First-principles data

DFT (PBEsol) gives Fr2MoOCl5(100) (I4mm) (7.3-Å-thick slab) a net spin moment of 0.11 μ_B/atom. HSE06 hybrid DFT gives Si at the Ge position (Si_Ge) in BaAuAl2Ge (I4mm) (1 out of 5) a DOS within ~0.4 eV of EF of 0.261 states/eV per atom. r2SCAN meta-GGA predicts that the (100) surface of CaNiO3 (I4/mcm) (7.6 Å film) has a mean distance to the closest neighbouring atom of 1.928 angstrom, a z_max − z_min of the slab's atomic positions of 6.997 angstrom and a minimum atomic pair distance r_min of 1.737 angstrom. optB88-vdW predicts that WMoS2Te2 (P2/m) has a computed energy band gap of 0.31 eV. r2SCAN meta-GGA predicts that CaBe2P2(11-20) (P-3m1) (9.3-Å-thick slab) has an EA of 2.71 eV. HSEsol predicts that CaCu2As2(100) (P4/nmm) (6.2-Å-thick slab) has a DOS within ~0.2 eV of EF of 0.420 states/eV per atom. DFT (PBEsol) gives Hg substituting for Cd (site 1 of 3) in Cd3Zn3Se2Te4 (P3m1) (1 in 12) a ΔE_sub of 0.58 eV. r2SCAN+rVV10 predicts that Au at the Ge position (Au_Ge) in Ge2N2O (Cmc21) (1 out of 12) has a computed max. energy gap near EF of 1.551 eV and a computed E_gap (HOMO-LUMO) of 0.734 eV. PBEsol+D3(BJ) predicts that SrCuInSe3(010) (P21/m) (8.1-Å-thick slab) (remark: doubtful: it includes the strain energy of another functional's geometry) has a specific surface energy of 0.78 J m⁻². HSE06 hybrid DFT gives Te at the Sb position (Te_Sb) in CdSb2 (I4122) (1 out of 16) a computed max. energy gap near EF of 0.221 eV and a computed E_gap (HOMO-LUMO) of 0.000 eV. r2SCAN meta-GGA gives Cs2TaBr4I2 (I4/mmm) an a-axis length of 7.932 angstrom, a c of 11.06 angstrom, a density of 4.870 g/cm³, a mean distance to the closest neighbouring atom of 2.926 angstrom and a mean nearest-neighbour (NN) distance of cesium for a coordination number of 12 of 3.952 angstrom. PET-MAD-S 1.6 (machine-learned potential) gives Sn at the Cu position (Sn_Cu) (site 2 of 2) in Cu3SbSe4 (I-42m) (1 out of 12) a ΔE_sub of 0.71 eV. HSE06 hybrid DFT predicts that Sn at the Al position (Sn_Al) in LaAg3Al (I4mm) (1 out of 5) has a DOS within ~0.4 eV of EF of 0.487 states/eV per atom. DFT (PBEsol) predicts that Cs2MoCl4I2 (I4/mmm) has a DOS within ~0.4 eV of EF of 0.418 states/eV per atom, a spin polarisation of the electronic states near the Fermi level of 99.23 % and a maximum local spin moment of 1.439 Bohr magnetons. r2SCAN meta-GGA predicts that MgWPt2 (P4/mmm) has an a-axis length of 2.798 angstrom and a c of 7.885 angstrom. OFR2 gives a neutral Pt vacancy (V_Pt) (site 1 of 3) in Sn2Pt3S3Se7 (P3m1) (45-atom supercell, referenced to the pure elements) (remark: doubtful: it includes the strain energy of another functional's geometry) a ΔEf of 3.79 eV.